{"compound": "BaZn2Sb2", "space_group": "Pnma", "method": "DFT (PBEsol)", "E_f [eV atom⁻¹]": -0.53}
{"compound": "PdTa2V6", "space_group": "Immm, no. 71", "method": "vdW-DF2", "remark": "doubtful: it includes the strain energy of another functional's geometry", "E_f [eV atom⁻¹]": -0.02}
{"compound": "Ir2PdY3", "space_group": "Cmmm, no. 65", "method": "WC", "remark": "doubtful: it includes the strain energy of another functional's geometry", "E_f [eV atom⁻¹]": -0.84}
{"compound": "CoSiZr", "space_group": "Pnma, no. 62", "method": "MS-PBEl", "remark": "doubtful: it includes the strain energy of another functional's geometry", "E_f [eV atom⁻¹]": -0.83}
{"compound": "IrRh2Ni5", "space_group": "I4/mmm", "method": "BEEF-vdW", "remark": "doubtful: it includes the strain energy of another functional's geometry", "E_f [eV atom⁻¹]": 0.05}
{"compound": "IrMgPtTi", "space_group": "I-4m2, no. 119", "method": "r2SCAN+SOC", "remark": "doubtful: it includes the strain energy of another functional's geometry", "E_f [eV atom⁻¹]": -0.87}
{"compound": "Cu4Ge2SeSTe4", "space_group": "Cm", "method": "PET-OMAD-S (machine-learned potential)", "E_f [eV atom⁻¹]": -0.11}
{"compound": "BrCl5PtTl2", "space_group": "I4mm, no. 107", "method": "BEEF-vdW", "remark": "doubtful: it includes the strain energy of another functional's geometry", "E_f [eV atom⁻¹]": -0.90}
{"compound": "Zr3Hf3Ge2P", "space_group": "P-62m", "method": "mBEEF", "E_f [eV atom⁻¹]": -0.89}
{"compound": "Mn3Nb2Ti", "space_group": "P4/mmm, no. 123", "method": "mBEEF", "remark": "doubtful: it includes the strain energy of another functional's geometry", "E_f [eV atom⁻¹]": -0.11}
{"compound": "Mn2VS4", "space_group": "C2/m", "method": "DFT (PBEsol)", "E_f [eV atom⁻¹]": -0.80}
{"compound": "rocksalt gallium telluride", "space_group": "Fm-3m, no. 225", "method": "MACE-MPA-0 (machine-learned potential)", "E_f [eV atom⁻¹]": -0.26, "measured": "GaTe (C2/m): formation enthalpy = -78.8 kJ/mol, or -0.40835 eV/atom (298 K, calorimetry)"}